First-principles data

[r2SCAN on HSE06 geometries] m-HfO2, N_O–F_i pair, charge -1, spin 1/2, on the O site with 3 Hf at a mean 2.08 Å, about C1 symmetry, nucleus: F with 1 N at 2.15 Å, 3 Hf at 2.20 to 2.57 Å and 3 O at 2.34 to 2.46 Å, part of the defect, 2.15 Å from the atom with the most spin (remark: this charge is never the stable one; in a test radical the isotropic part was over 25% off the all-electron value): isotropic ¹⁹F hyperfine coupling a = 577 MHz, axial ¹⁹F hyperfine coupling b (A∥ = a + 2b) = 153 MHz
[hybrid DFT (HSE06)] 4H-SiC (P63mc), B on C's site next to F on C's site, 4H polytype, charge +1, spin 1/2, on the quasi-cubic site of C and the quasi-cubic site of C, about C1 symmetry, nucleus: F with 2 Si at 1.84 to 1.86 Å, part of the defect, 2.54 Å from the atom with the most spin (remark: this charge is never the stable one; in a test radical the isotropic part was over 25% off the all-electron value): isotropic ¹⁹F hyperfine coupling a = 1514 MHz, axial ¹⁹F hyperfine coupling b (A∥ = a + 2b) = 57.9 MHz
[r2SCAN on HSE06 geometries] alpha-quartz SiO2 (P3221), F on O's site next to a vacancy of O, charge 0, spin 1/2, about C1 symmetry, nucleus: F with 1 Si at 1.59 Å, part of the defect, 2.83 Å from the atom with the most spin (remark: in a test radical the isotropic part was over 25% off the all-electron value): isotropic ¹⁹F hyperfine coupling a = 37.7 MHz, axial ¹⁹F hyperfine coupling b (A∥ = a + 2b) = 7.48 MHz